Calculations on the (010) surface of Zr4CN (space group Cmmm) (7.7 Å film) with DFT-PBEsol yield a mean NN distance of 2.235 Å, a vertical distance between the film's topmost and bottommost nuclei of 6.715 Å and a smallest interatomic separation of 2.193 Å.

With r2SCAN+D3(BJ), we obtain for vanadium incorporated on the Hf sublattice in HfZrS3Te (space group P3m1, no. 156) (sublattice concentration 1/4) (remark: doubtful) a N(E) within ~0.4 eV of EF of 0.330 states/eV per atom.